DFT results

With DFT-PBEsol, we obtain for Sc<sub>2</sub>V<sub>2</sub>NiCu in No. 123 a density of 5.780 g/cm3, a nearest-neighbor distance averaged over all atoms of 2.651 Å, a cell length a of 2.950 Å, a c-axis lattice parameter of 10.36 Å and an average Cu-site bond length (12 nearest neighbors) of 2.843 Å. Calculations on Hf<sub>2</sub>SrBaO<sub>6</sub> in P4/mmm, No. 123 (uniaxial [110] strain of -1.2%) with DFT-PBEsol yield a calculated bandgap of 3.6 eV.